Zr7ScPb8 (Cm, no. 8) by SCAN (remark: doubtful: it includes the strain energy of another functional's geometry) => energy of mixing from ScPb and ZrPb in the Pnma structure -3.011 meV/atom
Zr3Sc5Pb8 (Cm, no. 8) by optB86b-vdW (remark: doubtful: it includes the strain energy of another functional's geometry) => energy of mixing from ScPb and ZrPb in the Pnma structure -2.003 meV/atom